According to DFT (r2SCAN), intermetallic Mg5IrAg4 in No. 123 has a mean atomic volume of 17.3 Å³/atom.
According to r²SCAN+rVV10, barium oxide (Ba5O4) in No. 87 has a mean atomic volume of 23.9 Å³/atom.
At the r²SCAN+rVV10 level, rubidium thallium tin chloride (Rb2Tl2SnCl6) in No. 12 shows a mean atomic volume of 34.1 Å³/atom.
At the DFT (r2SCAN) level, intermetallic ScZrNiCu in No. 216 shows a mean atomic volume of 16.5 Å³/atom.